DFT results

## TaNb2V3Mn6 [Cmmm]
AM05 results
remark: doubtful: it includes the strain energy of another functional's geometry
mixing energy relative to NbVMn2 and TaVMn2 in the P4/mmm structure: 0.760 meV atom⁻¹